First-principles data

When Fe1 Ni3 Pd1 Zr1 (R3m, #160) is calculated with r²SCAN-L (remark: doubtful: it includes the strain energy of another functional's geometry), the energy of mixing from ZrFeNi4 and ZrFePd4 in the F-43m structure is -0.432 meV/atom.